First-principles data

RbKZn₂Sb₂ (P3̄m1)
functional: r2SCAN+rVV10
mean onsite force constant of the rubidium atoms: 27 N/m
mean onsite force constant of the potassium atoms: 27 N/m
mean onsite force constant of the zinc atoms: 88 N/m
mean onsite force constant of the antimony atoms: 105 N/m

ZnInGaS₄ (I4̄)
functional: r2SCAN
mean onsite force constant of the zinc atoms: 106 N/m
mean onsite force constant of the indium atoms: 164 N/m
mean onsite force constant of the gallium atoms: 188 N/m
mean onsite force constant of the sulfur atoms: 146 N/m

Rb₃CeAc₂S₆ (C2/m)
functional: r2SCAN+rVV10
mean onsite force constant of the rubidium atoms: 34 N/m
mean onsite force constant of the cerium atoms: 122 N/m
mean onsite force constant of the actinium atoms: 129 N/m
mean onsite force constant of the sulfur atoms: 75 N/m

MgMnO(PO₄) (Cc)
functional: r2SCAN+U
mean onsite force constant of the magnesium atoms: 149 N/m
mean onsite force constant of the manganese atoms: 323 N/m
mean onsite force constant of the phosphorus atoms: 998 N/m
mean onsite force constant of the oxygen atoms: 322 N/m

MgFeGaO₄ (Imma)
functional: r2SCAN+U
mean onsite force constant of the magnesium atoms: 195 N/m
mean onsite force constant of the iron atoms: 267 N/m
mean onsite force constant of the gallium atoms: 269 N/m
mean onsite force constant of the oxygen atoms: 214 N/m

La₃CoO₆ (Cmc2₁)
functional: r2SCAN+U
mean onsite force constant of the lanthanum atoms: 194 N/m
mean onsite force constant of the cobalt atoms: 299 N/m
mean onsite force constant of the oxygen atoms: 138 N/m

GaAlCl₄ (Pnna)
functional: r2SCAN+rVV10
mean onsite force constant of the gallium atoms: 17 N/m
mean onsite force constant of the aluminum atoms: 257 N/m
mean onsite force constant of the chlorine atoms: 87 N/m

C2H6N4NaO4P (C2/c)
functional: r2SCAN+rVV10
mean onsite force constant of the sodium atoms: 64 N/m
mean onsite force constant of the carbon atoms: 933 N/m
mean onsite force constant of the phosphorus atoms: 1002 N/m
mean onsite force constant of the oxygen atoms: 400 N/m
mean onsite force constant of the nitrogen atoms: 796 N/m
mean onsite force constant of the hydrogen atoms: 267 N/m

La₂CuInS₅ (Cmc2₁)
functional: r2SCAN
mean onsite force constant of the lanthanum atoms: 111 N/m
mean onsite force constant of the copper atoms: 71 N/m
mean onsite force constant of the indium atoms: 101 N/m
mean onsite force constant of the sulfur atoms: 103 N/m

yttrium aluminium monoclinic (Y₄Al₂O₉)
functional: r2SCAN
mean onsite force constant of the yttrium atoms: 224 N/m
mean onsite force constant of the aluminum atoms: 482 N/m
mean onsite force constant of the oxygen atoms: 221 N/m

chalcopyrite TlCuS₂ (I4̄2d)
functional: r2SCAN
mean onsite force constant of the thallium atoms: 109 N/m
mean onsite force constant of the copper atoms: 61 N/m
mean onsite force constant of the sulfur atoms: 117 N/m

KSbS2 (C2/c)
functional: r2SCAN+rVV10
mean onsite force constant of the potassium atoms: 37 N/m
mean onsite force constant of the antimony atoms: 147 N/m
mean onsite force constant of the sulfur atoms: 97 N/m

CsPSeS₂ (Immm)
functional: r2SCAN+rVV10
mean onsite force constant of the cesium atoms: 31 N/m
mean onsite force constant of the phosphorus atoms: 351 N/m
mean onsite force constant of the selenium atoms: 128 N/m
mean onsite force constant of the sulfur atoms: 146 N/m

In₄SnSe₈ (R3m)
functional: r2SCAN+rVV10
mean onsite force constant of the indium atoms: 111 N/m
mean onsite force constant of the tin atoms: 139 N/m
mean onsite force constant of the selenium atoms: 104 N/m

CaLuO(BO₃) (Pnma)
functional: r2SCAN
mean onsite force constant of the calcium atoms: 145 N/m
mean onsite force constant of the lutetium atoms: 267 N/m
mean onsite force constant of the boron atoms: 605 N/m
mean onsite force constant of the oxygen atoms: 277 N/m

Si₂Se₃S (Cm)
functional: r2SCAN+rVV10
mean onsite force constant of the silicon atoms: 273 N/m
mean onsite force constant of the selenium atoms: 151 N/m
mean onsite force constant of the sulfur atoms: 173 N/m